formula  symmetry  system  method  work function Φ [eV]
(100) BiCuO₃ surface  Pnma  slab thickness = 9.9 Å  PBEsol  5.3
(100) Zn₅Pd₂ surface  P4/mbm  slab thickness = 13.1 Å  PBEsol  4.5